Calculated properties

With RPBE, we obtain for the hcp Ru(0001) / about 5 Å of melt-quenched TaN / hcp Ru(0001) junction (energetically most favorable of 3 small supercell samples, bottom-to-top layer order, in-plane alignment with close-packed rows parallel) (remark: the same calculation in r2SCAN missed its lab check; a learned potential made the glass) an unrelaxed work of separation at the weakest rigid cut of 3.39 J/m^2, a W_sep (relaxed) at the weakest rigid cut of 0.97 J/m^2, a W_sep (rigid), lower Ru to TaN of 4.44 J/m^2 and an unrelaxed separation work between the TaN and the overlying Ru of 4.16 J/m^2.
With RPBE//rev-vdW-DF2, we obtain for cyclo-C(CH2CH3)CH2CH2CH2CH adsorbed on Ru(0001) (remark: the same calculation in rev-vdW-DF2 missed its lab check) an E_ads (negative if bound) of 0.24 eV and a formation energy ΔE_f with respect to gaseous CH4 and H2 of 7.03 eV.
With DFT (r2SCAN), we obtain for an O atom (bonded to 1 In and 2 Zn; 3.78 Å from the defect) at interstitial H (charge -1; as a hydroxyl; nearest metals Ga at 2.4 Å, In at 2.7 Å, Ga at 2.7 Å, In at 2.9 Å and Ga at 3.2 Å) in amorphous InGaZnO4 (cooled at 3 K/ps) (remark: not checked against measurements; a learned potential made the glass; it may ionize in a larger cell; metals trap two of the electrons, and in HSE06 such forms are almost never as stable as charge +1; without the cell's charged background, about 0.2 eV higher per unit of positive charge; with the core hole its sign may differ) an initial-state contribution to the O 1s binding energy shift from the average over O atoms in the defect-free film of -0.58 eV and a ΔE_B(O 1s, initial state) with respect to the same site in the defect-free cell of -0.31 eV.
With HSE06 on r²SCAN geometries, we obtain for an In atom (bonded to 6 O at 2.04 to 2.27 Å) in amorphous 1:3:2 indium-gallium-zinc oxide (defect-free quenched configuration #5) (remark: such values missed their lab check, which had only other elements; a learned potential made the glass) a C_Q (e²qQ/h) of ¹¹⁵In of -140 MHz.
Calculations on the band of the O-H stretch of hydrogen-bonded OH bonded to two Al (the higher in wavenumber of 2 such; 2 modes per cell) at the reacting site after the step O-H* + O-MoF5* → (O)2MoF4* + HF (earlier: MoF6 binds at O-H and loses F as HF) on hydroxylated α-Al2O3(0001) (15.3 bridging OH/nm²) (cell covering 1.4 square nanometres) with r²SCAN+rVV10 (remark: such values missed their lab check in r2SCAN+rVV10; the product may have lower forms) yield an ω_harm (intensity-weighted mean) of 3659 cm^-1 and a harmonic wavenumber with deuterium substituted for hydrogen of 2665 cm^-1.
Calculations on a freestanding (111)-oriented Hf0.5Zr0.5O2 thin film 3 cation layers thick, cut from the ferroelectric orthorhombic Pca2_1 phase (polar axis along c, alternating Hf and Zr planes, 4 H2O adsorbed per 45 Å² surface cell on each side) with r²SCAN+rVV10 (remark: not checked against measurements; includes the effect of the field from its faces' net charge) yield an excess stress per surface in the direction of the 7.14 Å cell edge (positive values tensile) of -0.82 N/m, a surface excess stress per side of the slab, at right angles to the 7.14 Å cell axis (negative if compressive) of 0.00 N/m and a magnitude of the excess stress σ_xy per face (x along the 7.14 Å cell edge) of 0.29 N/m.
With RPBE ΔSCF on r²SCAN+rVV10 geometries, we obtain for a surface Al atom (bonded to 6 Ni and 2 Al, and to Cl of the adsorbate; 0.2 Å above the adsorbate-free surface's top heavy atom; one of 4 alike) beside intact adsorbed WCl5 on bare NiAl(110) (coverage 1.08 per nm²) (remark: its lab check passed, but had no case like this) an Al 2p3/2 chemical shift referenced to the substrate's own Al 2p3/2 line of 0.16 eV.
With r²SCAN ΔSCF, we obtain for a Zn atom (neighbours O at 1.95, 1.97 and 2.07 Å; H at 1.71 Å; nearest metal Zn at 2.94 Å; 1.71 Å from the defect) at an O vacancy holding two H (charge 0; as two H on metals; the missing O was bonded to 3 In and 1 Zn; nearest metals In at 2.1 Å, Zn at 2.1 Å, In at 2.2 Å, In at 2.6 Å and Zn at 2.9 Å) in amorphous In-Zn oxide (In:Zn = 1:3) (remark: not checked against measurements; a learned potential made the glass) a Zn 2p BE shift vs. mean Zn BE of the defect-free film of 0.12 eV.
Calculations on CH3NC(CH3)NCHO* dissociation to CH3NC(CH3)NCO* + H* at the (111) surface of copper with optB88-vdW//rev-vdW-DF2 (remark: not checked against measurements) yield an energy change of the surface reaction, each species adsorbed on its own of 0.81 eV.
Calculations on W substituting for Sc at the Σ5 (210)[001] symmetric tilt grain boundary in L12 Al3Sc (one solute atom per 1.12 nm²) with RPBE (remark: not checked against measurements) yield a lowest segregation energy, referenced to a substitutional site in bulk Al3Sc (negative values favour segregation) of -0.40 eV.
Calculations on a H interstitial defect adjacent to a missing O atom in low quartz (SiO2) (charge 0, spin 1/2, about C1 symmetry, nucleus: O with 2 Si at 1.62 to 1.64 Å, 1.64 Å from the atom with the most spin) with hybrid DFT (HSE06) (remark: this charge is never the stable one) yield a principal component of A(¹⁷O) with the smallest absolute value of -37.3 MHz, an intermediate-magnitude principal value of the ¹⁷O hyperfine tensor of -38.6 MHz, a ¹⁷O principal hyperfine coupling constant (largest in magnitude) of -74.0 MHz and a core contribution to the ¹⁷O Fermi contact term of 8.71 MHz.
With PBE0-D3(BJ) on r²SCAN+rVV10 geometries, we obtain for the reaction Si-N + CH3OH → Si-OCH3 + H-N of one molecule with one Si-N bond in amorphous silicon nitride with 20 at.% incorporated H (SiN:H, simulated as Si44N62H26) (at one 1.79 Å bond picked for a low transition state and for a low product, with the attacked Si bonded to 1 H and 3 N, and the leaving N to 1 H and 2 Si at angles of 109° and 136° to the bond) (remark: the glass is a bond-switching model) a calculated electronic gap of the cell at k = 0 before the gas molecule enters of 6.19 eV and a calculated supercell band gap at Γ with the unreacted molecule nearby of 6.09 eV.
With hybrid DFT (HSE06), we obtain for ZrSn2 in Fddd (r2SCAN structure, axes a < b < c) an average carrier speed at the Fermi level of 9.16 ×10⁵ m/s.
Calculations on the oxidative attack of aqueous HO2⁻ on the Si–Ge bond of the SiH2(GeH3)–GeH3 cluster model of SiGe (1 M etchant, +3 explicit H2O, multi-step oxidation) with LC-ωPBE-D3(BJ)/SMD//B3LYP-D4 (remark: this method missed its lab check; ωB97M-V's barriers for Ge and SiGe are far above those from measured etch rates) yield a Gibbs free energy barrier at 25 °C (largest rise from the reactants or any preceding minimum) of 84.6 kJ/mol and a log10 of the per-bond transition state theory rate in s⁻¹ at 25 °C in 1 M etchant of -2.0.
With PBEsol on rescaled r²SCAN geometries, we obtain for cleavage through a sheet of interstitial H in the (110) plane of cubic Mo in Im-3m (H coverage 3.56 atoms nm⁻² or 1 per 4 primitive 1×1 cells, no net cell charge, cleavage through a 2.23 Å interlayer gap) a segregation energy per H atom from the bulk to the relaxed fracture surface (negative for an embrittler) of -1.36 eV and a relative change in relaxed cleavage energy compared with the pristine crystal of -12.6 %.
With r²SCAN+rVV10, we obtain for trisilylamine adsorbed on bare β-Ga2O3(010) (0.73 intact molecules per nm²) (remark: the surface is metastable, as it has a lower form; at best metastable, as a reacted form is lower in r2SCAN+rVV10) a net Bader charge of the adsorbate of 0.50 e and a VL shift upon adsorption of -0.21 eV.
Calculations on the gas-phase dissociation Mo(MeCp)(CO)2⁺ → Mo(CO)2 + MeCp⁺ with ωB97M-V//ωB97X-D3(BJ) (remark: not checked against measurements; a ground state's spin is unsure) yield a fragmentation energy at 0 K of 5.77 eV.
Calculations on Al(CH3)2F* → Al(CH3)2* + F* on the Al-terminated Al3Ta(110) surface with rev-vdW-DF2 (remark: this method missed its lab check; the top lies below the separated reactants or products) yield an energy barrier for the surface reaction from the adsorbed initial state of 0.63 eV and an energy of the activated complex relative to the reactant in the gas phase of -0.93 eV.
With RPBE-D3//r²SCAN+rVV10, we obtain for SiMe3(NMe2) adsorbed on bare monoclinic HfO2(-111) (0.76 intact molecules per nm²) (remark: not checked against measurements) an adsorption energy E_ads (negative = exothermic) of -1.19 eV.
With DLPNO-CCSD(T)/CBS//B3LYP-D4 plus ωB97M-V/SMD solvation with no outer waters, we obtain for [Al(H2O)6]3+ + C2H4NO2- = [Al(C2H4NO2)(H2O)4]2+ + 2 H2O (aqueous) (ligand, in any protonation state: acetohydroxamate) (remark: the same calculation in ωB97M-V/SMD missed its lab check; the method's mean absolute error on like measurements is 9.5 log units) a log K for binding at 25 °C of 26.3.
With r²SCAN on HSE06 geometries, we obtain for a H interstitial defect adjacent to a B atom occupying a C lattice site in 4H-SiC (polytype: 4H, site: C (k), charge: -1, electron spin: 1/2, symmetry: ~Cs) (remark: this charge is never the stable one) a spin population summed over all B atoms of 0.08 electrons, a spin population summed over all C atoms of 0.27 electrons, a spin population summed over all H atoms of 0.15 electrons and a spin population summed over all Si atoms of 0.50 electrons.
Calculations on Mo on Al's site paired with one Al vacancy in Al8Mo3 in C2/m (cell with β = 101°) with DFT (PBEsol) (remark: not checked against measurements) yield a complex binding energy (Al vacancy and Mo on Al's site, energy cost of separating the pair) of 1.16 eV.
Calculations on the gas-phase dissociative ionization e⁻ + SbCl2 → SbCl + Cl⁺ + 2 e⁻ with PBE0-D3(BJ)//ωB97X-D3(BJ) (remark: not checked against measurements) yield a reaction threshold energy from thermochemistry at 0 K of 16.22 eV.
With rev-vdW-DF2, we obtain for the Langmuir–Hinshelwood step RhCl(CO)2* + H* → Rh(CO)2* + HCl* on the Si termination of RhSi(011) (structure type MnP, lattice constants b < a < c) a Rh-Cl separation at the saddle point for the dissociating bond of 3.30 Å, a length of the forming Cl-H bond in the transition state of 1.51 Å, a magnitude of the imaginary vibrational wavenumber at the saddle point, slab kept rigid of 408 cm^-1, a q_Bader(ads) at the TS of -0.52 e and a zero-point energy correction to the forward activation energy of -0.12 eV.